{"compound": "Ru at the Σ11 (113) symmetric tilt boundary about [1-10] in fcc Cu", "system": "substituting for Cu, 1.18 solute atoms per nm²", "method": "r2SCAN", "remark": "the solute's site lies off the boundary plane", "d_min(Ru-Cu) [Å]": 2.56, "Q_Bader of solute Ru [e]": -0.22, "grain boundary expansion relative to the clean boundary, measured along the boundary normal [Å]": 0.01}